formula; system; functional; remark; result
amorphous InGaZnO4 (cooled at 270 K/ps); "O atom (neighbours Ga at 1.98 Å (which has 5 O), In at 2.07 Å (4 O), In at 2.08 Å (5 O); 3.18 Å from the defect) at an O vacancy (charge +2; the missing O was bonded to 2 In, 1 Ga and 1 Zn; nearest metals In at 2.3 Å, Zn at 2.5 Å, In at 3.0 Å, Ga at 3.3 Å and Ga at 3.4 Å), 1 eV broadening, energy scale calibrated to ZnO's measured peak"; r2SCAN with half a core hole; "not checked against measurements; a learned potential made the glass; includes a lasting rearrangement of the glass"; "peak cross-section of the O K-edge absorption (1st of 4 peaks) 1.03 Mb; peak cross-section of the O K-edge absorption (2nd of 4 peaks) 0.86 Mb; peak cross-section of the O K-edge absorption (3rd of 4 peaks) 0.81 Mb; peak cross-section of the O K-edge absorption (4th of 4 peaks) 0.43 Mb"
non-crystalline In–Ga–Zn oxide with [In]:[Ga]:[Zn] = 1:3:6; "O atom (neighbours Zn at 1.98 Å (which has 4 O), Zn at 1.99 Å (4 O), Zn at 2.01 Å (4 O), In at 2.18 Å (3 O); 1.54 Å from the defect) at an O vacancy (charge 0; the missing O was bonded to 1 In, 1 Ga and 2 Zn; nearest metals In at 1.6 Å, Ga at 1.9 Å, Zn at 2.1 Å, Zn at 2.1 Å and Zn at 3.5 Å), spectral broadening 1 eV, measured ZnO peak used as the energy calibration standard"; LAK with a full core hole on r2SCAN geometries; "not checked against measurements; a learned potential made the glass"; "peak cross-section of the O K-edge absorption (1st of 3 peaks) 1.17 Mb; peak cross-section of the O K-edge absorption (2nd of 3 peaks) 0.49 Mb; peak cross-section of the O K-edge absorption (3rd of 3 peaks) 0.43 Mb"
Ga-Zn-O in the amorphous phase (Ga:Zn at. ratio 1:5); "O atom (neighbours Zn at 1.84 Å (which has 3 O), Zn at 1.89 Å (4 O), Zn at 1.94 Å (4 O); 2.89 Å from the defect) at an O vacancy (charge 0; the missing O was bonded to 1 Ga and 2 Zn; nearest metals Ga at 1.6 Å, Zn at 1.7 Å, Zn at 2.4 Å, Zn at 2.8 Å and Zn at 2.8 Å), spectral broadening 1 eV, measured ZnO peak used as the energy calibration standard"; r2SCAN with a full core hole; "not checked against measurements; a learned potential made the glass"; "peak cross-section of the O K-edge absorption (1st of 2 peaks) 0.75 Mb; peak cross-section of the O K-edge absorption (2nd of 2 peaks) 0.92 Mb"
In-Ga-O in the amorphous phase (In:Ga at. ratio 3:1); "O atom (of a hydroxyl; neighbours Ga at 1.97 Å (which has 5 O), In at 2.13 Å (4 O), In at 2.60 Å (6 O); H at 0.988 Å; 0.99 Å from the defect) at interstitial H (charge +1; as a hydroxyl; nearest metals Ga at 2.5 Å, In at 2.6 Å, In at 2.9 Å, In at 3.0 Å and In at 3.1 Å), spectral broadening 1 eV, measured ZnO peak used as the energy calibration standard"; r2SCAN with a full core hole; "not checked against measurements; a learned potential made the glass"; "peak cross-section of the O K-edge absorption (1st of 3 peaks) 0.84 Mb; peak cross-section of the O K-edge absorption (2nd of 3 peaks) 1.36 Mb; peak cross-section of the O K-edge absorption (3rd of 3 peaks) 0.84 Mb"
amorphous In-Zn oxide (In:Zn = 5:1); "O atom (neighbours Zn at 2.06 Å (which has 4 O), In at 2.17 Å (5 O), In at 2.22 Å (6 O), In at 2.33 Å (5 O); 2.49 Å from the defect) at an O vacancy (charge 0; the missing O was bonded to 3 In and 1 Zn; nearest metals In at 2.1 Å, Zn at 2.1 Å, In at 2.1 Å, In at 2.4 Å and In at 3.8 Å), 1 eV broadening, energy scale calibrated to ZnO's measured peak"; r2SCAN with half a core hole; "not checked against measurements; a learned potential made the glass; it may ionize in a larger cell"; "peak cross-section of the O K-edge absorption (1st of 2 peaks) 1.24 Mb; peak cross-section of the O K-edge absorption (2nd of 2 peaks) 0.90 Mb"
Ga2O3 (amorphous); O atom (neighbours Ga at 1.84 Å (which has 4 O), Ga at 1.85 Å (4 O), Ga at 2.13 Å (5 O)), defect-free, melt-quenched sample 7, broadened by 1 eV, energy scale aligned to the experimental peak of ZnO; LAK with a full core hole on r2SCAN geometries; "not checked against measurements; a learned potential made the glass"; "peak cross-section of the O K-edge absorption (1st of 4 peaks) 1.14 Mb; peak cross-section of the O K-edge absorption (2nd of 4 peaks) 0.87 Mb; peak cross-section of the O K-edge absorption (3rd of 4 peaks) 0.43 Mb; peak cross-section of the O K-edge absorption (4th of 4 peaks) 0.39 Mb"
In-Zn-O in the amorphous phase (In:Zn at. ratio 1:1); "O atom (neighbours Zn at 1.95 Å (which has 4 O), In at 2.07 Å (5 O), In at 2.13 Å (5 O); 3.56 Å from the defect) at an O vacancy (charge 0; the missing O was bonded to 1 In and 3 Zn; nearest metals In at 1.5 Å, Zn at 1.9 Å, Zn at 2.2 Å, Zn at 2.9 Å and Zn at 3.3 Å), spectral broadening 1 eV, measured ZnO peak used as the energy calibration standard"; r2SCAN with half a core hole; "not checked against measurements; a learned potential made the glass"; "peak cross-section of the O K-edge absorption (1st of 3 peaks) 0.88 Mb; peak cross-section of the O K-edge absorption (2nd of 3 peaks) 0.82 Mb; peak cross-section of the O K-edge absorption (3rd of 3 peaks) 0.53 Mb"
Ga-Zn-O in the amorphous phase (Ga:Zn at. ratio 2:1); O atom (neighbours Ga at 1.83 Å (which has 4 O), Zn at 1.93 Å (4 O), Ga at 2.10 Å (5 O)), defect-free, melt-quenched sample 6, broadened by 1 eV, energy scale aligned to the experimental peak of ZnO; r2SCAN with half a core hole; "not checked against measurements; a learned potential made the glass"; "peak cross-section of the O K-edge absorption (1st of 3 peaks) 0.98 Mb; peak cross-section of the O K-edge absorption (2nd of 3 peaks) 1.08 Mb; peak cross-section of the O K-edge absorption (3rd of 3 peaks) 0.58 Mb"
amorphous In-Ga oxide (In:Ga = 1:5); O atom (neighbours Ga at 1.81 Å (which has 4 O), Ga at 1.96 Å (5 O), Ga at 1.98 Å (5 O)), defect-free, quenched sample 2, 1 eV broadening, energy scale calibrated to ZnO's measured peak; LAK with a full core hole on r2SCAN geometries; "not checked against measurements; a learned potential made the glass"; "peak cross-section of the O K-edge absorption (1st of 4 peaks) 0.89 Mb; peak cross-section of the O K-edge absorption (2nd of 4 peaks) 0.59 Mb; peak cross-section of the O K-edge absorption (3rd of 4 peaks) 0.83 Mb; peak cross-section of the O K-edge absorption (4th of 4 peaks) 0.89 Mb"
Ga-Zn-O in the amorphous phase (Ga:Zn at. ratio 1:2); "O atom (neighbours Ga at 1.83 Å (which has 4 O), Zn at 1.90 Å (3 O), Zn at 2.01 Å (4 O); 2.82 Å from the defect) at an O vacancy (charge 0; the missing O was bonded to 1 Ga and 3 Zn; nearest metals Zn at 1.5 Å, Ga at 1.7 Å, Zn at 2.0 Å, Zn at 3.1 Å and Zn at 3.2 Å), spectral broadening 1 eV, measured ZnO peak used as the energy calibration standard"; r2SCAN with half a core hole; "not checked against measurements; a learned potential made the glass"; "peak cross-section of the O K-edge absorption (1st of 5 peaks) 1.02 Mb; peak cross-section of the O K-edge absorption (2nd of 5 peaks) 0.88 Mb; peak cross-section of the O K-edge absorption (3rd of 5 peaks) 0.79 Mb; peak cross-section of the O K-edge absorption (4th of 5 peaks) 0.57 Mb; peak cross-section of the O K-edge absorption (5th of 5 peaks) 0.56 Mb"
non-crystalline In–Ga–Zn oxide with [In]:[Ga]:[Zn] = 5:1:3; "O atom (neighbours Ga at 1.82 Å (which has 4 O), Zn at 1.99 Å (4 O), In at 2.10 Å (5 O); 2.57 Å from the defect) at an O vacancy (charge +2; the missing O was bonded to 2 In and 1 Ga; nearest metals In at 1.4 Å, In at 2.5 Å, Zn at 2.9 Å, Ga at 3.0 Å and Zn at 3.3 Å), spectral broadening 1 eV, measured ZnO peak used as the energy calibration standard"; r2SCAN with half a core hole; "not checked against measurements; a learned potential made the glass; includes a lasting rearrangement of the glass"; "peak cross-section of the O K-edge absorption (1st of 4 peaks) 0.97 Mb; peak cross-section of the O K-edge absorption (2nd of 4 peaks) 1.05 Mb; peak cross-section of the O K-edge absorption (3rd of 4 peaks) 0.74 Mb; peak cross-section of the O K-edge absorption (4th of 4 peaks) 0.53 Mb"
non-crystalline In–Ga–Zn oxide with [In]:[Ga]:[Zn] = 2:1:3; O atom (neighbours Zn at 1.98 Å (which has 4 O), In at 2.15 Å (5 O), In at 2.20 Å (5 O), In at 2.27 Å (6 O)), defect-free, melt-quenched sample 5, broadened by 1 eV, energy scale aligned to the experimental peak of ZnO; r2SCAN with a full core hole; "not checked against measurements; a learned potential made the glass"; "peak cross-section of the O K-edge absorption (1st of 3 peaks) 1.24 Mb; peak cross-section of the O K-edge absorption (2nd of 3 peaks) 0.70 Mb; peak cross-section of the O K-edge absorption (3rd of 3 peaks) 0.41 Mb"
amorphous In-Ga-Zn oxide (In:Ga:Zn = 2:3:1); O atom (neighbours Ga at 1.88 Å (which has 5 O), Ga at 1.89 Å (4 O), Zn at 2.10 Å (4 O), Zn at 2.12 Å (6 O)), defect-free, quenched sample 1, 1 eV broadening, energy scale calibrated to ZnO's measured peak; r2SCAN with half a core hole; "not checked against measurements; a learned potential made the glass"; "peak cross-section of the O K-edge absorption (1st of 4 peaks) 0.96 Mb; peak cross-section of the O K-edge absorption (2nd of 4 peaks) 0.92 Mb; peak cross-section of the O K-edge absorption (3rd of 4 peaks) 1.18 Mb; peak cross-section of the O K-edge absorption (4th of 4 peaks) 0.51 Mb"
Ga-Zn-O in the amorphous phase (Ga:Zn at. ratio 1:1); "O atom (neighbours Ga at 1.93 Å (which has 5 O), Ga at 1.95 Å (4 O), Zn at 2.01 Å (4 O), Zn at 2.22 Å (4 O); 2.64 Å from the defect) at an O vacancy (charge 0; the missing O was bonded to 1 Ga and 3 Zn; nearest metals Zn at 1.4 Å, Zn at 1.8 Å, Zn at 2.1 Å, Ga at 2.2 Å and Ga at 3.5 Å), spectral broadening 1 eV, measured ZnO peak used as the energy calibration standard"; r2SCAN with a full core hole; "not checked against measurements; a learned potential made the glass"; "peak cross-section of the O K-edge absorption (1st of 3 peaks) 1.18 Mb; peak cross-section of the O K-edge absorption (2nd of 3 peaks) 0.60 Mb; peak cross-section of the O K-edge absorption (3rd of 3 peaks) 0.75 Mb"
amorphous In-Ga-Zn oxide (In:Ga:Zn = 1:4:1); O atom (neighbours Ga at 1.90 Å (which has 4 O), Ga at 1.93 Å (4 O), Ga at 1.94 Å (5 O)), defect-free, quenched sample 7, 1 eV broadening, energy scale calibrated to ZnO's measured peak; LAK with a full core hole on r2SCAN geometries; "not checked against measurements; a learned potential made the glass"; "peak cross-section of the O K-edge absorption (1st of 3 peaks) 1.26 Mb; peak cross-section of the O K-edge absorption (2nd of 3 peaks) 0.97 Mb; peak cross-section of the O K-edge absorption (3rd of 3 peaks) 0.55 Mb"
amorphous In-Ga-Zn oxide (In:Ga:Zn = 5:1:6); O atom (neighbours Zn at 2.03 Å (which has 5 O), In at 2.06 Å (5 O), In at 2.14 Å (5 O), In at 2.34 Å (6 O)), defect-free, quenched sample 5, 1 eV broadening, energy scale calibrated to ZnO's measured peak; LAK with a full core hole on r2SCAN geometries; "not checked against measurements; a learned potential made the glass"; "peak cross-section of the O K-edge absorption (1st of 3 peaks) 1.00 Mb; peak cross-section of the O K-edge absorption (2nd of 3 peaks) 0.74 Mb; peak cross-section of the O K-edge absorption (3rd of 3 peaks) 0.36 Mb"